Computed values

rutile GeO2 (P42/mnm) with Ti on 4.17% of the Ge sites (1.5×10²¹ cm⁻³), periodic array of neutral dopants, at the undoped r2SCAN lattice, no spin-orbit coupling by LAK on r2SCAN geometries (remark: not checked against measurements) => calculated mean in-gap impurity-band position ⟨E_IB⟩ − E_VBM 2.90 eV, calculated bottom of the impurity band in the band gap, measured from the valence band maximum 2.89 eV, calculated energy above the VBM of the top of the impurity band in the bandgap 2.91 eV, occupancy of the in-gap impurity band 0.0 %, Ti character of the in-gap impurity band 86 %, contribution of the atoms neighboring Ti to the in-gap impurity band 2 %
O-doped SiGe (F-43m, 7.3×10²⁰ cm⁻³, 3.12% of Ge sites substituted), ordered alloy, periodic array of neutral dopants, at the undoped r2SCAN lattice, site symmetry mm2, no spin-orbit coupling by HSE06 on r2SCAN geometries (remark: not checked against measurements) => calculated mean in-gap impurity-band position ⟨E_IB⟩ − E_VBM 0.77 eV, calculated bottom of the impurity band in the band gap, measured from the valence band maximum 0.54 eV, calculated energy above the VBM of the top of the impurity band in the bandgap 1.04 eV, occupancy of the in-gap impurity band 0.0 %, O character of the in-gap impurity band 2 %, contribution of the atoms neighboring O to the in-gap impurity band 42 %
4H-SiC (P63mc) with Sb on 0.781% of the C sites (3.8×10²⁰ cm⁻³), periodic array of neutral dopants, site beside 4 Si (hexagonal), at the undoped r2SCAN lattice, site symmetry 3m, no spin-orbit coupling by r²SCAN (remark: not checked against measurements; another form is close in energy, and other methods may prefer it; the valence band edge is ill-defined) => calculated mean in-gap impurity-band position ⟨E_IB⟩ − E_VBM 0.16 eV, calculated bottom of the impurity band in the band gap, measured from the valence band maximum 0.00 eV, calculated energy above the VBM of the top of the impurity band in the bandgap 0.27 eV, occupancy of the in-gap impurity band 100 %, Sb character of the in-gap impurity band 25 %, contribution of the atoms neighboring Sb to the in-gap impurity band 9 %